Computed values

formula; case; functional; remark; Zn 2p3/2 core ionization energy (relative to the vacuum level of the surface with no adsorbate, calibrated using one experimental peak) [eV]
non-crystalline InGaZnO4 carrying 6.9 OH per nm² of surface; "surface Zn atom (bonded to 3 O, and to Cl of the adsorbate; 3.3 Å below the adsorbate-free surface's top heavy atom) beside reacted GaCl3 (split into Cl2Ga (on O) and Cl (on Zn)), adsorption density 0.86 nm⁻²"; r2SCAN ΔSCF on r2SCAN+rVV10 geometries; "its lab check passed, but had no case like this; one small patch, and a learned potential made the glass; the surface is metastable, as it has a lower form; its calibration, in a metal, may not carry over; other products may be lower"; 1026.11